Simulation summary

In-Ga-Zn oxide (amorphous, 4:1:1 metal atomic ratio), O atom (of a hydroxyl; neighbours Zn at 2.08 Å (which has 4 O), In at 2.17 Å (5 O), In at 2.31 Å (5 O); H at 1.009 Å; 1.01 Å from the defect) at interstitial H (charge +1; as a hydroxyl; nearest metals Zn at 2.4 Å, In at 2.5 Å, In at 2.6 Å, In at 2.7 Å and In at 2.7 Å), broadened by 1 eV, energy scale aligned to the experimental peak of ZnO
functional: r2SCAN with half a core hole
remark: not checked against measurements; a learned potential made the glass
O K-edge XAS peak cross-section (1st of 2 peaks): 0.54 Mb
X-ray absorption cross-section σ at the 2nd of 2 O K-edge peaks: 1.57 Mb

wz-GaN with a cation-site Sb concentration of 8.33%, fully relaxed Ga44Sb4N48 supercell, one special quasi-random structure
functional: HSE06 on r2SCAN+rVV10 geometries
remark: this method missed its lab check
theoretical band gap (counting any defect levels): 1.50 eV

the Σ21 (4-21)[11-2] symmetric tilt grain boundary in rock-salt TiN
functional: DFT (r2SCAN)
remark: not checked against measurements
work of separation, W_sep: 2.84 J m⁻²

4L-MoS2 (AbA BcB AbA BaB), stacking order: bottom → top, anions: uppercase
functional: HSE06 on r2SCAN+rVV10 geometries
remark: not checked against measurements
CBM weight on layer 1 from the bottom: 0.00 %
CBM weight on layer 2 from the bottom: 0.00 %
CBM weight on layer 3 from the bottom: 100 %
CBM weight on layer 4 from the bottom: 0.00 %